Computed values

* CoP2 in No. 58: r2SCAN volume-normalised absorption cross-section of a small spherical particle in water over 400–700 nm 4.5 μm²/μm³, volume-normalised absorption cross-section of a small spherical particle in water over 700–1350 nm 2.8 μm²/μm³
* CaAu6Zn6 in P6/mmm: r2SCAN volume-normalised absorption cross-section of a small spherical particle in water over 400–700 nm 15 μm²/μm³, volume-normalised absorption cross-section of a small spherical particle in water over 700–1350 nm 2.4 μm²/μm³
* TaRhAuZn in No. 99: r2SCAN volume-normalised absorption cross-section of a small spherical particle in water over 400–700 nm 18 μm²/μm³, volume-normalised absorption cross-section of a small spherical particle in water over 700–1350 nm 4.0 μm²/μm³
* Sc2Pd3Si in No. 194: r2SCAN volume-normalised absorption cross-section of a small spherical particle in water over 400–700 nm 16 μm²/μm³, volume-normalised absorption cross-section of a small spherical particle in water over 700–1350 nm 4.7 μm²/μm³
* Mg2RhIr in Fm-3m: r2SCAN volume-normalised absorption cross-section of a small spherical particle in water over 400–700 nm 28 μm²/μm³, volume-normalised absorption cross-section of a small spherical particle in water over 700–1350 nm 3.8 μm²/μm³
* Sr2Pd3PtSb4 in No. 115: r2SCAN volume-normalised absorption cross-section of a small spherical particle in water over 400–700 nm 29 μm²/μm³, volume-normalised absorption cross-section of a small spherical particle in water over 700–1350 nm 6.1 μm²/μm³
* YNi2Ga3 in P6/mmm: r2SCAN volume-normalised absorption cross-section of a small spherical particle in water over 400–700 nm 19 μm²/μm³, volume-normalised absorption cross-section of a small spherical particle in water over 700–1350 nm 6.5 μm²/μm³
* YRh5In4 in No. 123: r2SCAN volume-normalised absorption cross-section of a small spherical particle in water over 400–700 nm 19 μm²/μm³, volume-normalised absorption cross-section of a small spherical particle in water over 700–1350 nm 6.9 μm²/μm³
* Sr2CaPd4In3 in No. 115: r2SCAN volume-normalised absorption cross-section of a small spherical particle in water over 400–700 nm 33 μm²/μm³, volume-normalised absorption cross-section of a small spherical particle in water over 700–1350 nm 5.9 μm²/μm³
* Mg3Ti2TaN6 in No. 12: r2SCAN volume-normalised absorption cross-section of a small spherical particle in water over 400–700 nm 4.8 μm²/μm³, volume-normalised absorption cross-section of a small spherical particle in water over 700–1350 nm 12 μm²/μm³
* MgAu4In in No. 65: r2SCAN volume-normalised absorption cross-section of a small spherical particle in water over 400–700 nm 21 μm²/μm³, volume-normalised absorption cross-section of a small spherical particle in water over 700–1350 nm 2.1 μm²/μm³
* Ca2AgSn in No. 123: r2SCAN volume-normalised absorption cross-section of a small spherical particle in water over 400–700 nm 27 μm²/μm³, volume-normalised absorption cross-section of a small spherical particle in water over 700–1350 nm 5.5 μm²/μm³